[harmonic transition-state theory on RPBE//rev-vdW-DF2] CH3N* dissociation to CH3* and N* on β-Mo2N(001) (Mo/N termination): log10 of the rate constant of the forward reaction in s⁻¹ at 200 °C = 1.6, log10 of the rate constant of the forward reaction in s⁻¹ at 300 °C = 3.5, log10 of the rate constant of the forward reaction in s⁻¹ at 400 °C = 4.9, log10 of the backward rate constant in site⁻¹ s⁻¹ at 300 °C and unit coverages = 1.1
[harmonic transition-state theory on optB88-vdW//rev-vdW-DF2] CHOH* → HCO* + H* on Ir(111) (remark: the same calculation in rev-vdW-DF2 missed its lab check on barriers): log10 of the rate constant of the forward reaction in s⁻¹ at 200 °C = 10.1, log10 of the rate constant of the forward reaction in s⁻¹ at 300 °C = 10.6, log10 of the rate constant of the forward reaction in s⁻¹ at 400 °C = 10.9, log10 of the backward rate constant in site⁻¹ s⁻¹ at 300 °C and unit coverages = 7.5
[harmonic transition-state theory on RPBE//rev-vdW-DF2] reaction N2* → 2 N* on Si-terminated C49-TiSi2(021) (axes a < c < b) (remark: the reactant is unbound in this method, so this means little): log10 of the rate constant of the forward reaction in s⁻¹ at 200 °C = 12.0, log10 of the rate constant of the forward reaction in s⁻¹ at 300 °C = 12.2, log10 of the rate constant of the forward reaction in s⁻¹ at 400 °C = 12.4
[harmonic transition-state theory on RPBE//rev-vdW-DF2] SiCl3I(ads) → SiCl3(ads) + I(ads) on hexagonal MoSi2(10-11) (Si termination) (remark: the reactant is unbound in this method, so this means little): log10 of the rate constant of the forward reaction in s⁻¹ at 200 °C = 6.4, log10 of the rate constant of the forward reaction in s⁻¹ at 300 °C = 7.5, log10 of the rate constant of the forward reaction in s⁻¹ at 400 °C = 8.3
[harmonic transition-state theory on RPBE//rev-vdW-DF2] the reaction CNH* → NH* + C* on Si-terminated IrSi(011) (axes b < a < c): log10 of the rate constant of the forward reaction in s⁻¹ at 200 °C = -11.0, log10 of the rate constant of the forward reaction in s⁻¹ at 300 °C = -6.8, log10 of the rate constant of the forward reaction in s⁻¹ at 400 °C = -3.8, log10 of the backward rate constant in site⁻¹ s⁻¹ at 300 °C and unit coverages = 8.2
[harmonic transition-state theory on RPBE//rev-vdW-DF2] reaction Ni(acac)2* → Ni(acac)* + acac* on Al/Ni-terminated NiAl(110), acac: acetylacetonate (remark: no saddle was found on the path): log10 of the rate constant of the forward reaction in s⁻¹ at 200 °C = 9.5, log10 of the rate constant of the forward reaction in s⁻¹ at 300 °C = 10.3, log10 of the rate constant of the forward reaction in s⁻¹ at 400 °C = 10.8, log10 of the backward rate constant in site⁻¹ s⁻¹ at 300 °C and unit coverages = 2.2, log10 of the reactive sticking probability at 300 °C = -8.2
[harmonic transition-state theory on RPBE//rev-vdW-DF2] CH3NCH2* → CH3NCH* + H* on Si-terminated HfSi(210) (b < c < a): log10 of the rate constant of the forward reaction in s⁻¹ at 200 °C = 7.5, log10 of the rate constant of the forward reaction in s⁻¹ at 300 °C = 8.6, log10 of the rate constant of the forward reaction in s⁻¹ at 400 °C = 9.3, log10 of the backward rate constant in site⁻¹ s⁻¹ at 300 °C and unit coverages = 8.9, log10 of the reactive sticking probability at 300 °C = -4.3
[harmonic transition-state theory on r2SCAN+rVV10//rev-vdW-DF2] reaction Mo(CH3)Cp2Cl* → MoCp2Cl* + CH3* on Mo(110) (remark: the same calculation in rev-vdW-DF2 missed its lab check on barriers; the barrier may be far too high, as the path may not begin at the reactant's lowest pose; no saddle was found on the path): log10 of the rate constant of the forward reaction in s⁻¹ at 200 °C = 6.7, log10 of the rate constant of the forward reaction in s⁻¹ at 300 °C = 7.7, log10 of the rate constant of the forward reaction in s⁻¹ at 400 °C = 8.5, log10 of the backward rate constant in site⁻¹ s⁻¹ at 300 °C and unit coverages = 5.1
[harmonic transition-state theory on r2SCAN+rVV10//rev-vdW-DF2] formation of iPr-amd* and SiI2* from SiI2N(C(CH3)(NCH(CH3)2))(CH(CH3)2)* on the CoSi2(111) surface terminated by Si atoms, iPr-amd: N,N'-diisopropylacetamidinate (remark: the same calculation in rev-vdW-DF2 missed its lab check on barriers): log10 of the rate constant of the forward reaction in s⁻¹ at 200 °C = 4.7, log10 of the rate constant of the forward reaction in s⁻¹ at 300 °C = 6.1, log10 of the rate constant of the forward reaction in s⁻¹ at 400 °C = 7.1, log10 of the backward rate constant in site⁻¹ s⁻¹ at 300 °C and unit coverages = 1.9
[harmonic transition-state theory on r2SCAN+rVV10//rev-vdW-DF2] reaction Si2Cl6* → 2 SiCl3* on Si-terminated NbSi2(10-12) precovered with 3.9 CH3O per nm², 1.53 nm² cell (remark: the same calculation in rev-vdW-DF2 missed its lab check on clean surfaces' barriers; the surface itself rearranges; the layer rearranges into a higher form than its reference, and a lower one may exist; an adsorbed state may be short-lived; only an estimate, as no saddle converged; may be too fast, as any rise to the separated fragments isn't counted): log10 of the rate constant of the forward reaction in s⁻¹ at 200 °C = 2.8, log10 of the rate constant of the forward reaction in s⁻¹ at 300 °C = 4.5, log10 of the rate constant of the forward reaction in s⁻¹ at 400 °C = 5.8
[harmonic transition-state theory on RPBE//rev-vdW-DF2] reaction Cu(hfac)2* → Cu(hfac)* + hfac* on Al-terminated θ-CuAl2(001) precovered with 3.8 CH3 per nm², 1.83 nm² cell, hfac: hexafluoroacetylacetonate (remark: the surface itself rearranges; it may split as it lands; the saddle has no imaginary mode on a rigid slab; the search may have missed a lower arrangement of the layer; may be too fast, as any rise to the separated fragments isn't counted): log10 of the rate constant of the forward reaction in s⁻¹ at 200 °C = 10.8, log10 of the rate constant of the forward reaction in s⁻¹ at 300 °C = 11.1, log10 of the rate constant of the forward reaction in s⁻¹ at 400 °C = 11.3
[harmonic transition-state theory on rev-vdW-DF2] CHCCHCHC* → CCHCHC* + CH* on W(110) (remark: this method missed its lab check on barriers): log10 of the rate constant of the forward reaction in s⁻¹ at 200 °C = 4.2, log10 of the rate constant of the forward reaction in s⁻¹ at 300 °C = 5.8, log10 of the rate constant of the forward reaction in s⁻¹ at 400 °C = 7.0, log10 of the backward rate constant in site⁻¹ s⁻¹ at 300 °C and unit coverages = 1.7
[harmonic transition-state theory on r2SCAN+rVV10//rev-vdW-DF2] reaction of adsorbed Si2H6 with adsorbed Br to form adsorbed SiH3SiH2 and adsorbed HBr on the Si-terminated (110) facet of Mo3Si (remark: the same calculation in rev-vdW-DF2 missed its lab check on barriers; an adsorbate has partly split): log10 of the forward rate constant in s⁻¹ at 200 °C, per site at unit coverages = 3.5, log10 of the forward rate constant in s⁻¹ at 300 °C, per site at unit coverages = 5.3, log10 of the forward rate constant in s⁻¹ at 400 °C, per site at unit coverages = 6.7, log10 of the backward rate constant in site⁻¹ s⁻¹ at 300 °C and unit coverages = 9.6
[harmonic transition-state theory on RPBE//rev-vdW-DF2] reaction Ru(EtCp)(dmpd)* → Ru(CH3C(CH)CHC(CH2)CH3)(EtCp)* + H* on Ru(0001) precovered with 5.0 H per nm², 1.59 nm² cell, dmpd: 2,4-dimethylpentadienyl (remark: the search may have missed a lower arrangement of the layer; may be too fast, as any rise to the separated fragments isn't counted; the reactant is unbound in this method, so this means little): log10 of the rate constant of the forward reaction in s⁻¹ at 200 °C = 1.8, log10 of the rate constant of the forward reaction in s⁻¹ at 300 °C = 3.7, log10 of the rate constant of the forward reaction in s⁻¹ at 400 °C = 5.1
[harmonic transition-state theory on r2SCAN+rVV10//rev-vdW-DF2] reaction AlCpI2* → AlI2* + (Cp)* on Al-terminated γ-TiAl(110) (remark: the same calculation in rev-vdW-DF2 missed its lab check on barriers; no saddle was found on the path; the slab's lower magnetic state isn't used): log10 of the rate constant of the forward reaction in s⁻¹ at 200 °C = 4.4, log10 of the rate constant of the forward reaction in s⁻¹ at 300 °C = 6.1, log10 of the rate constant of the forward reaction in s⁻¹ at 400 °C = 7.4, log10 of the backward rate constant in site⁻¹ s⁻¹ at 300 °C and unit coverages = 3.5, log10 of the reactive sticking probability at 300 °C = 0.0
[harmonic transition-state theory on optB88-vdW//rev-vdW-DF2] elementary step Co(CH2CHCH2)(CO)* → Co(CO)* + CH2CHCH2* on CoAl(110) with mixed Al/Co termination (remark: the same calculation in rev-vdW-DF2 missed its lab check on barriers; a structure isn't fully relaxed): log10 of the rate constant of the forward reaction in s⁻¹ at 200 °C = 6.1, log10 of the rate constant of the forward reaction in s⁻¹ at 300 °C = 7.5, log10 of the rate constant of the forward reaction in s⁻¹ at 400 °C = 8.5, log10 of the backward rate constant in site⁻¹ s⁻¹ at 300 °C and unit coverages = 7.1
[harmonic transition-state theory on rev-vdW-DF2] CH3NH2* → CH3NH* + H* on Rh(111) (remark: this method missed its lab check on barriers): log10 of the rate constant of the forward reaction in s⁻¹ at 200 °C = 1.8, log10 of the rate constant of the forward reaction in s⁻¹ at 300 °C = 3.9, log10 of the rate constant of the forward reaction in s⁻¹ at 400 °C = 5.3, log10 of the backward rate constant in site⁻¹ s⁻¹ at 300 °C and unit coverages = 4.0, log10 of the reactive sticking probability at 300 °C = -1.6
[harmonic transition-state theory on RPBE//rev-vdW-DF2] the reaction SiCl2OC(CH3)(CHC(CH3)(O))* → acac* + SiCl2* on Ni/Si-terminated NiSi(111), acac: acetylacetonate (remark: the surface itself rearranges): log10 of the rate constant of the forward reaction in s⁻¹ at 200 °C = 6.1, log10 of the rate constant of the forward reaction in s⁻¹ at 300 °C = 7.5, log10 of the rate constant of the forward reaction in s⁻¹ at 400 °C = 8.5
[harmonic transition-state theory on rev-vdW-DF2] the reaction Al(C2H5)2* + ScBr3* → Al(C2H5)2Br* + ScBr2* on Al/Sc-terminated Al3Sc(111) (remark: this method missed its lab check on barriers): log10 of the forward rate constant in s⁻¹ at 200 °C, per site at unit coverages = -0.8, log10 of the forward rate constant in s⁻¹ at 300 °C, per site at unit coverages = 1.5, log10 of the forward rate constant in s⁻¹ at 400 °C, per site at unit coverages = 3.1, log10 of the backward rate constant in site⁻¹ s⁻¹ at 300 °C and unit coverages = 8.3
[harmonic transition-state theory on rev-vdW-DF2] CH3NH* → CH2NH* + H* on Ni(111) (remark: this method missed its lab check on barriers): log10 of the rate constant of the forward reaction in s⁻¹ at 200 °C = 6.9, log10 of the rate constant of the forward reaction in s⁻¹ at 300 °C = 8.0, log10 of the rate constant of the forward reaction in s⁻¹ at 400 °C = 8.7, log10 of the backward rate constant in site⁻¹ s⁻¹ at 300 °C and unit coverages = 7.6
[harmonic transition-state theory on optB88-vdW//rev-vdW-DF2] the reaction Ni(iPr-dad)* → Ni(CH3CH(CH3)NCHCNCH(CH3)CH3)* + H* on Si-terminated NiSi2(111), iPr-dad: 1,4-diisopropyl-1,4-diazabutadiene (remark: the same calculation in rev-vdW-DF2 missed its lab check on barriers): log10 of the rate constant of the forward reaction in s⁻¹ at 200 °C = 3.6, log10 of the rate constant of the forward reaction in s⁻¹ at 300 °C = 5.4, log10 of the rate constant of the forward reaction in s⁻¹ at 400 °C = 6.7, log10 of the backward rate constant in site⁻¹ s⁻¹ at 300 °C and unit coverages = 7.0
[harmonic transition-state theory on optB88-vdW//rev-vdW-DF2] the reaction CH2NH2* → CH2NH* + H* on Si-terminated PtSi(011) (axes b < a < c) (remark: the same calculation in rev-vdW-DF2 missed its lab check on barriers): log10 of the rate constant of the forward reaction in s⁻¹ at 200 °C = 4.4, log10 of the rate constant of the forward reaction in s⁻¹ at 300 °C = 5.9, log10 of the rate constant of the forward reaction in s⁻¹ at 400 °C = 6.9, log10 of the backward rate constant in site⁻¹ s⁻¹ at 300 °C and unit coverages = 0.1
[harmonic transition-state theory on optB88-vdW//rev-vdW-DF2] HN(CH3)2* dissociation to N(CH3)2* + H* on the IrAl(110) surface exposing both Al and Ir (remark: the same calculation in rev-vdW-DF2 missed its lab check on barriers): log10 of the rate constant of the forward reaction in s⁻¹ at 200 °C = 4.9, log10 of the rate constant of the forward reaction in s⁻¹ at 300 °C = 6.3, log10 of the rate constant of the forward reaction in s⁻¹ at 400 °C = 7.3, log10 of the backward rate constant in site⁻¹ s⁻¹ at 300 °C and unit coverages = 6.3, log10 of the reactive sticking probability at 300 °C = -0.4
[harmonic transition-state theory on optB88-vdW//rev-vdW-DF2] the reaction SiHBr2* → SiBr2* + H* on Si-terminated ZrSi2(021) (axes c < a < b) (remark: the same calculation in rev-vdW-DF2 missed its lab check on barriers): log10 of the rate constant of the forward reaction in s⁻¹ at 200 °C = 9.3, log10 of the rate constant of the forward reaction in s⁻¹ at 300 °C = 10.0, log10 of the rate constant of the forward reaction in s⁻¹ at 400 °C = 10.5, log10 of the backward rate constant in site⁻¹ s⁻¹ at 300 °C and unit coverages = 6.5